DFT results

Compound & Case & Functional & Remark & Substitution energy E$_{sub}$ [eV] \\
\hline
TaSe2 & Sb substituting for Ta in a sheet, 1 in 12 & DFT (LDA) & doubtful: it includes the strain energy of another functional's geometry & 2.87 \\